Simulation summary

harmonic transition-state theory on RPBE//rev-vdW-DF2 predicts that the reaction N2H4* → 2 NH2* on Mo(110) precovered with 1.1 PhMe per nm² (surface cell area 1.75 nm²) (remark: any barrier to entering the layer is left out) has a decadic logarithm of the reactive sticking coefficient at 300 °C in the absence of blocking by the layer of -0.3.
harmonic transition-state theory on r²SCAN+rVV10//rev-vdW-DF2 predicts that the reaction HCHO* → HCO* + H* on Ru(0001) precovered with 2.9 tmm per nm² (1.02 nm² cell, tmm: trimethylenemethane) (remark: the same calculation in rev-vdW-DF2 missed its lab check on clean surfaces' barriers; any barrier to entering the layer is left out) has a decadic logarithm of the reactive sticking coefficient at 300 °C in the absence of blocking by the layer of 0.0.
harmonic transition-state theory on r²SCAN+rVV10//rev-vdW-DF2 predicts that RhCl(CO)₂(ads) → RhCl(CO)(ads) + CO(ads) on Al-covered Rh(211), initial Al coverage 5.6 atoms nm⁻² (surface cell area 1.07 nm²) (remark: the same calculation in rev-vdW-DF2 missed its lab check on clean surfaces' barriers; the slab's lower magnetic state isn't used; may be too fast, as any rise to the separated fragments isn't counted) has a log10 of the reactive sticking probability at 300 °C of 0.0.
harmonic transition-state theory on rev-vdW-DF2 predicts that the reaction CH3CH2I* → C2H5* + I* on Ir(111) precovered with 2.9 CH2CHCH2 per nm² (1.03 nm² cell) (remark: this method missed its lab check on clean surfaces' barriers; the program warned about an electronic state; the layer rearranges into a higher form than its reference, and a lower one may exist; any barrier to entering the layer is left out) has a decadic logarithm of the reactive sticking coefficient at 300 °C in the absence of blocking by the layer of -0.9.